Computed values

compound; space group; system; method; remark; magnetization M [μB/atom]
Mn4Ru8SbAs3; Pm-3m; -; PBEsol+SOC; -; 0.99
In1 Mn2 Rh3; P4/mmm, No. 123; [001] axis strained uniaxially by -1.6%; LDA (VWN); -; 1.36
Fe4 Mn1 Pt15; P4/mmm, No. 123; -; SOGGA; -; 1.09
Co2 Pt7; P-31m, No. 162; -; OFR2; -; 0.64
Co3 Pd1 Pt2; Amm2, No. 38; (010)-layered antiferromagnetic order; HSE06 hybrid DFT; -; 0.00
MnBi2O6; P-31m; on the lattice of MgBi2O6; r2SCAN meta-GGA; doubtful: the cell's symmetry or starting geometry may have kept it from a lower structure; 0.33
Mn2Co3Ga; P-3m1; -; DFT-LDA; -; 1.33
Cs2CaMn2Te4; C2/m; +2.4% biaxial strain in the (010) plane, other dimensions held; DFT (PBEsol); -; 0.00
Ag1 Au1 Ni6; P4/mmm, No. 123; magnetic ordering: ferromagnetic; optB86b-vdW; -; 0.39
Br4 Cs2 F2 Mn1; I4/mmm, No. 139; -; DD-RSH-CAM; -; 0.33
FePt6Ni; P4/mmm; +4.5% biaxial strain in the (001) plane; r2SCAN meta-GGA; -; 0.23
Fe1 O2 Pd1; R-3m, No. 166; -; HSE06 hybrid DFT; doubtful: the result may owe much to the strain of another method's geometry; 0.21